compound	space group	theory	remark	calculated band gap [eV]	observed
cubic GeTe	Fm-3m	GW (G0W0@PBE)	doubtful: the gap is so narrow that the bands may be crossed or inverted	0.12	GeTe (R3m): optical gap = 0.8 eV (crystalline, approximate absorption edge, probably Burstein-shifted above the true gap)